DFT (PBEsol) predicts that Eu2AuGe (Fm-3m) has a length of lattice vector a of 7.287 angstrom, a density of 9.847 g/cm^3, a mean nearest-neighbour distance of 3.155 angstrom, a shortest Eu–neighbor distance in the first coordination shell of 3.155 angstrom and a longest Eu bond length in the first coordination shell of 3.155 angstrom. LAK predicts that Zr2Fe2GeSb (I-42d) (FM) has a net spin moment of 0.50 μB/atom. DFT (PBEsol) predicts that ordered Cd0.8Zn0.2S (R3m) ((0001) in-plane biaxial strain of +1.6%) has a hole effective mass (harmonic mean over directions) of 0.300 m_0, an E(ε) − E(0) of 3.381 meV per atom and a mean in-plane normal stress in the tension-positive convention of 1.602 GPa. AM05 gives La5Cd2Sn (I4/mcm) (remark: doubtful: it includes the strain energy of another functional's geometry) a formation energy from the elements of -0.35 eV atom⁻¹. SG4 predicts that CaMgY2O8 (Cm) has a density of states within about 0.4 eV of the Fermi energy of 0.770 states/eV per atom. DFT (PBEsol) gives CoB (Pnma) ((100) in-plane biaxial strain of +1.5%) a R(589 nm) of 61.15 %, an optical constant n at 589 nm of 2.766 and an optical constant n at 193 nm of 2.087. r2SCAN meta-GGA predicts that FeNi9Cu2 (P4/mmm) (-1.2% uniaxial strain along [001]) has a density of states within about 0.4 eV of the Fermi energy of 0.889 states/eV per atom, a spin polarization near the Fermi level of -64.60 %, a largest atomic spin magnetic moment of 3.114 Bohr magnetons, an E(ε) − E(0) of 0.613 meV per atom and a uniaxial tensile stress (negative in compression) of -1.512 GPa. PET-MAD-S 1.6 (machine-learned potential) gives Au4AgSb (Cmmm) a cell volume per atom of 19.2 A^3/atom. OFR2 gives alpha-Sr2VO4 (I4/mmm) ((100) in-plane biaxial strain of -1.5%) a net spin moment of 0.13 μB/atom. BEEF-vdW predicts that NaAc2FeO6 (Fm-3m) (remark: not the ground state) has a formation energy from the elements of -2.45 eV atom⁻¹. DFT (PBEsol) gives SnSi5C6 (P-4m2) a bulk elastic modulus of 204 GPa. DFT (PBEsol) gives Ca3YNP2 (Immm) (at the lattice parameters of Ca3LaNP2) a hole effective mass (harmonic mean over directions) of 0.229 m_0. r2SCAN meta-GGA gives ReGe (P213) (at the lattice parameters of MnGe) a density of states within about 0.2 eV of the Fermi energy of 0.633 states/eV per atom. SevenNet-0 (machine-learned potential) gives TlUF6 (R-3) an elastic stiffness c44 of 3.09 GPa, a Hill-averaged Poisson ratio of 0.333, a vL (polycrystal) of 1.839 km/s, a transverse wave speed cT in a polycrystalline solid of 0.921 km/s and a Debye temperature ΘD from the average sound velocity of 115.5 K. BEEF-vdW predicts that KHSe (P21/m) (remark: doubtful: it relaxed to a cell whose proportions differ from the given one's by over 8%) has a formation energy from the elements of -0.71 eV atom⁻¹. When KHSe (R-3m) is measured, the formation enthalpy is -35.9 kcal/mol (298 K). PET-MAD-S 1.6 (machine-learned potential) predicts that Fr4MgP2 (R-3m) has an elastic stiffness c44 of 4.93 GPa, a Hill-averaged Poisson ratio of 0.353, a vL (polycrystal) of 2.096 km/s, a transverse wave speed cT in a polycrystalline solid of 1.000 km/s and a Debye temperature ΘD from the average sound velocity of 92.87 K. SCAN predicts that AlBPSb (Pm) has a R(589 nm) of 33.87 %, an optical constant n at 589 nm of 3.768, an imaginary refractive index (589 nm) of 0.240, an optical constant n at 193 nm of 1.426 and an imaginary refractive index (193 nm) of 2.846. MACE-MPA-0 (machine-learned potential) gives Ti3AuIn2 (P4/mmm) an elastic stiffness c44 of 73.02 GPa, a Hill-averaged Poisson ratio of 0.301, a vL (polycrystal) of 4.360 km/s, a transverse wave speed cT in a polycrystalline solid of 2.327 km/s and a Debye temperature ΘD from the average sound velocity of 292.9 K. PET-OMat-S+D3(BJ) (machine-learned potential) predicts that Hf2Ni2GaBi (P-4m2) has a G_VRH of 74.07 GPa, an aggregate Young's modulus Y (VRH) of 185.5 GPa, an elastic stiffness c11 of 219.4 GPa, an elastic stiffness c12 of 86.01 GPa, an elastic stiffness c13 of 66.43 GPa and an elastic stiffness c33 of 247.3 GPa. PET-OMat-S (machine-learned potential) gives In3Ga4P6As (Cm) a formation energy from the elements of -0.31 eV atom⁻¹. HSE06 hybrid DFT gives RbMgCuTe2 (I-4m2) a calculated VBM–CBM gap of 2.61 eV. HISS gives Zn6SnSSe6 (R3m) a calculated VBM–CBM gap of 1.98 eV. HSE06 hybrid DFT predicts that LuAg4 (I4/m) has a density of states within about 0.2 eV of the Fermi energy of 0.273 states/eV per atom, a G_VRH of 31.58 GPa, an aggregate Young's modulus Y (VRH) of 84.32 GPa, an elastic stiffness c11 of 114.1 GPa, an elastic stiffness c12 of 65.67 GPa and an elastic stiffness c13 of 76.71 GPa. HSE06 hybrid DFT predicts that InGe2Te3 (Immm) (remark: doubtful: it includes the strain energy of another functional's geometry) has a formation energy from the elements of -0.12 eV atom⁻¹. rev-vdW-DF2 predicts that WSe2 (Pa-3) (at 8 GPa) has a calculated VBM–CBM gap of 0.00 eV. Experimentally, WSe2 (layer-type, P63/mmc) at ambient pressure has a band gap of 1.2 eV. DFT (PBEsol) gives Ba4AsTe2I (I4/mmm) (remark: without LO-TO splitting) an ω_max(Γ) of 148 cm-1. r²SCAN+D3(BJ) gives C16H4Cl4N4 (P-1) ((001) in-plane biaxial strain of -0.5%) an E(ε) − E(0) of 0.032 meV per atom and a mean in-plane normal stress in the tension-positive convention of -0.065 GPa. vdW-DF-cx predicts that Ti4AuAsC2 (P-6m2) (at the lattice parameters of Ti4AuAsN2) has a calculated VBM–CBM gap of 0.00 eV. PBEsol+DMFT predicts that CuBi2PbO6 (R3) has a maximum long-time d-shell magnetic moment in the paramagnetic phase of 0.859 Bohr magnetons and a maximum instantaneous local moment of a d shell of 0.965 Bohr magnetons. DFT-LDA gives C6H10BrNO2 (P-1) (remark: doubtful: it includes the strain energy of another functional's geometry) a formation energy from the elements of -0.50 eV atom⁻¹. MACE-MPA-0 (machine-learned potential) predicts that Ba5Hf4O13 (I4/mmm) has an elastic stiffness c44 of 67.24 GPa, a Hill-averaged Poisson ratio of 0.262, a vL (polycrystal) of 5.610 km/s, a transverse wave speed cT in a polycrystalline solid of 3.184 km/s and a Debye temperature ΘD from the average sound velocity of 421.9 K. r2SCAN meta-GGA predicts that Ni4Cu2InGa (I4/mmm) (on the lattice of Pt4Cu2InGa) has a density of states within about 0.2 eV of the Fermi energy of 0.420 states/eV per atom and a largest atomic spin magnetic moment of 0.000 Bohr magnetons.